First-principles data

[vdW-DF3-opt2] zinc blende beryllium selenide (F-43m, No. 216): volume per atom = 17 Å³/atom
[revPBE] lanthanum dititanate (P21, No. 4): enthalpy of formation = -3.2 eV atom⁻¹
[QSGW] K2Au2SnS4 (P-1), on the r2SCAN+rVV10 structure: calculated band gap = 3.9 eV; vs experiment: band gap 2.75 eV (triclinic)
[HSEsol] Na2Ti2As2O (I4/mmm, No. 139): volume per atom = 18 Å³/atom